Rh(hfac)(CO)2(ads) → Rh(CF3C(O)CC(CF3)O)(CO)2(ads) + H(ads) on Rh(211) bearing 11.2 B atoms per square nanometre, 1.78 nm² cell, hfac: hexafluoroacetylacetonate
functional: RPBE//rev-vdW-DF2
remark: the surface itself rearranges; it binds differently on the clean surface
energy of the transition state less that on the clean surface, both relative to the gas: 0.73 eV